DFT results

[transition-state theory on rev-vdW-DF2//r²SCAN+rVV10] a-Al2O3 with a surface OH coverage of 7.2 per nm², reaction O-H* + HfCl4 → O-HfCl3* + HCl at a full inhibitor layer of ethanol (bound by EtOH + OH* → C2H5O* + H2O; 5.4 per nm²), less one molecule per cell,, supercell area 1.11 nm², p_gas = 10 Pa (remark: not checked against measurements; one patch of a glass that a learned potential made; the slab has a lower form; with estimated vibrations): log10 of the net turnover frequency in s⁻¹ at 150 °C, neglecting competing reactions = 1.5, log10 of the net turnover frequency in s⁻¹ at 250 °C, neglecting competing reactions = 2.2, log10 of the net turnover frequency in s⁻¹ at 350 °C, neglecting competing reactions = 1.8